Ge–Ge bond scission by aqueous OH⁻ in Ge(GeH3)(SiH3)(OH)-GeH3 (SiGe cluster model) (extra explicit waters: 3, etchant: 1 M, mechanism: associative) was studied in ωB97M-V/C-PCM//B3LYP-D4 (remark: this method missed its lab check), where its Gibbs free energy of the product complex relative to the separated reactants at 25 °C equals 19.0 kJ/mol.